{"formula": "unsupported orthorhombic SnO2(001) film (α-PbO2 type, Pbcn, 6 cation layers)", "case": "planes indexed in a 4.7 × 5.7 × 5.2 Å lattice, (2×1) surface mesh, loading of 3 HF/54 Å² on each face", "xc": "PBEsol on r2SCAN+rVV10 geometries", "remark": "not checked against measurements", "surface energy σ (mean of both faces, relative to the crystal and free HF at 0 K) [J/m²]": -0.16, "energy relative to bulk rutile (P42/mnm) and isolated HF at 0 K [meV per cation]": -1.6, "total energy of the uncleaved crystal relative to that of bulk rutile (space group P42/mnm) [meV per cation]": 42.4, "average adsorption energy E_ads per HF molecule, referenced to the clean slab (negative if favourable) [eV]": -1.877}
{"formula": "freestanding Hf0.5Zr0.5O2 membrane with (100) faces and 6 cation layers, derived from the antipolar orthorhombic Pbca polymorph", "case": "Miller indices referred to a 10.0 × 5.2 × 5.1 Å cell, alternating Hf and Zr planes, 1 HF adsorbed per 27 Å² cell on each surface", "xc": "LDA on r2SCAN+rVV10 geometries", "remark": "not checked against measurements", "surface energy σ (mean of both faces, relative to the crystal and free HF at 0 K) [J/m²]": 0.51, "formation energy relative to monoclinic P21/c bulk and gas-phase HF at 0 K [meV per cation]": 167.6, "E(parent bulk) − E(monoclinic P21/c bulk) [meV per cation]": 26.8}
{"formula": "WSi2", "case": "(4 3 -1) surface, C11b structure, unreconstructed, vicinal to (110), second lowest-energy edge termination in PBEsol at midway chemical potentials, whose least coordinated atom is Si with 5 neighbours, with 1 more Si atom per period than the crystal and its terraces would have", "xc": "LDA on rescaled PBEsol geometries", "remark": "not checked against measurements", "surface energy σ (chemical potentials midway between the pure elements' limits) [J/m²]": 2.71}
{"formula": "freestanding ZrO2 membrane with (010) faces and 5 cation layers, derived from the monoclinic P21/c polymorph", "case": "no adsorbates", "xc": "HSE06 on r2SCAN+rVV10 geometries", "remark": "not checked against measurements", "surface energy σ (mean of both faces) [J/m²]": 1.31, "total energy relative to the bulk m-phase (P21/c) [meV per cation]": 439.4, "abs(E_vac(top face) − E_vac(bottom face)) [eV]": 0.00}
{"formula": "free-standing rutile (P42/mnm) TiO2(100) slab with 6 cation layers", "case": "1 O per face swapped for 2 Cl each, both faces, 2×2 cell of area 54 Å²", "xc": "r2SCAN+rVV10", "remark": "not checked against measurements", "surface energy σ (mean of both faces, relative to the crystal and free HCl and H2O at 0 K) [J/m²]": 0.90, "energy of the exchange reaction between the bare film and HCl, evolving H2O, per O replaced by 2 Cl (negative if exothermic) [eV]": -0.883, "abs(E_vac(top face) − E_vac(bottom face)) [eV]": 0.01, "ionisation energy change ΔIE from the bare film (bulk band-edge reference, two-face average) [eV]": 0.37}
{"formula": "isolated (10-11)-oriented La2O3 film with 6 cation layers, taken from the hexagonal P-3m1 structure", "case": "planes indexed in a 3.9 × 3.9 × 6.1 Å lattice, (2×1) surface mesh, loading of 3 HF/55 Å² on each face", "xc": "r2SCAN on r2SCAN+rVV10 geometries", "remark": "not checked against measurements", "surface energy σ (mean of both faces, relative to the crystal and free HF at 0 K) [J/m²]": -1.08, "energy referenced to the bulk hexagonal (P-3m1) phase and gaseous HF at 0 K [meV per cation]": -306.5, "average adsorption energy E_ads per HF molecule, referenced to the clean slab (negative if favourable) [eV]": -2.703}
{"formula": "Pt", "sg": "Fm-3m", "case": "(221) surface, unreconstructed, vicinal to (111)", "xc": "DFT (PBEsol)", "remark": "not checked against measurements", "surface energy σ [J/m²]": 2.01, "observed": "Pt (Fm-3m): mean surface energy = 2.28 J/m² (polycrystal)"}
{"formula": "t-HfO2 (101) slab in vacuum (P42/nmc, 8 cation layers)", "case": "indexed with a = 3.6 Å, b = 3.6 Å, c = 5.2 Å, coverage of 4 H2O per 45 Å² on each surface", "xc": "r2SCAN on r2SCAN+rVV10 geometries", "remark": "the same calculation in r2SCAN+rVV10 missed its lab check; it may have no barrier to the lower form; only metastable", "surface energy σ (mean of both faces, relative to the crystal and free H2O at 0 K) [J/m²]": -0.32, "average adsorption energy E_ads per H2O molecule, referenced to the clean slab (negative if favourable) [eV]": -1.140}
{"formula": "unsupported (100)-oriented slab of 6 cation layers from the P42/mnm body-centred tetragonal polymorph of ZnO", "case": "planes indexed in a 5.5 × 5.5 × 3.3 Å lattice, (2×1) surface mesh, loading of 2 H2O/36 Å² on each face", "xc": "PBEsol on r2SCAN+rVV10 geometries", "remark": "the same calculation in r2SCAN+rVV10 missed its lab check", "surface energy σ (mean of both faces, relative to the crystal and free H2O at 0 K) [J/m²]": -0.20, "average adsorption energy E_ads per H2O molecule, referenced to the clean slab (negative if favourable) [eV]": -0.979}
{"formula": "free-standing (10-10)-cut membrane of corundum-structured Ga2O3 (R-3c) comprising 6 cationic layers", "case": "Miller indices referred to a 5.0 × 5.0 × 13.4 Å cell, clean surface", "xc": "PBEsol on r2SCAN+rVV10 geometries", "remark": "not checked against measurements; it may have no barrier to the lower form; only metastable", "surface energy σ (mean of both faces) [J/m²]": 1.57, "ΔE vs. bulk β (C2/m) [meV per cation]": 571.9, "abs(E_vac(top face) − E_vac(bottom face)) [eV]": 0.00}
{"formula": "free-standing (01-12)-cut membrane of corundum-structured Al2O3 (R-3c) comprising 8 cationic layers", "case": "orientation given for a 4.8 × 4.8 × 13.0 Å bulk cell, top and bottom each with 1 × (O exchanged for 2 Cl) per 24 Å²", "xc": "PBEsol on r2SCAN+rVV10 geometries", "remark": "not checked against measurements", "surface energy σ (mean of both faces, relative to the crystal and free HCl and H2O at 0 K) [J/m²]": 1.32, "energy above bulk α (corundum, R-3c) plus free HCl and H2O at 0 K [meV per cation]": 249.6, "energy of the exchange reaction between the bare film and HCl, evolving H2O, per O replaced by 2 Cl (negative if exothermic) [eV]": -0.786, "abs(E_vac(top face) − E_vac(bottom face)) [eV]": 0.01}
{"formula": "free-standing wurtzite (P6_3mc) AlN(11-20) slab with 10 cation layers", "case": "with 4 adsorbed H2O per face in a 27 Å² surface unit cell", "xc": "r2SCAN on r2SCAN+rVV10 geometries", "remark": "the same calculation in r2SCAN+rVV10 missed its lab check", "surface energy σ (mean of both faces, relative to the crystal and free H2O at 0 K) [J/m²]": -2.70}
{"formula": "cubic Ir", "sg": "Fm-3m, no. 225", "case": "(5 3 -1) surface plane, miscut from (110), without reconstruction", "xc": "DFT (PBEsol)", "remark": "not checked against measurements", "surface energy σ [J/m²]": 3.45}
{"formula": "W", "sg": "Im-3m", "case": "(301) surface, unreconstructed, vicinal to (100)", "xc": "RPBE on rescaled PBEsol geometries", "remark": "not checked against measurements", "surface energy σ [J/m²]": 3.59, "observed": "W (Im-3m): mean surface energy = 2.9 J/m² (crystal-vapour)"}
{"formula": "a free-standing (100) film of 6 cation layers cut from cubic (fluorite, Fm-3m) CeO2", "case": "with 1 × (O replaced by NH) on each face per 29 Å² cell", "xc": "LDA on r2SCAN+rVV10 geometries", "remark": "not checked against measurements", "surface energy σ (mean of both faces, relative to the crystal and free NH3 and H2O at 0 K) [J/m²]": 2.53, "energy relative to the bulk cubic (fluorite, Fm-3m) phase and free NH3 and H2O at 0 K [meV per cation]": 774.7, "formation energy per NH replacing one O of the pristine slab, using NH3 and producing H2O (negative if favorable) [eV]": 1.132}